Crystal, Space group, Theory, Result
PtSr₂SbO₆, No. 12, hybrid DFT (HSE06), theoretical E_g (direct) 1.93 eV
TlNa₅O₄, No. 61, DFT (r2SCAN), theoretical E_g (direct) 1.60 eV; theoretical fundamental gap including spin–orbit effects 1.61 eV